First-principles data

Calculations on a free-standing (111) slab of polar orthorhombic (Pca21) HfO2 with 5 cation layers (polar axis c, with 1 HCl taken up on each face per 45 Å² cell) with LDA on r2SCAN+rVV10 geometries (remark: not checked against measurements; sensitive to the arrangement of H) yield a vacuum level offset ΔE_vac (positive polar face minus negative polar face) of -2.12 eV.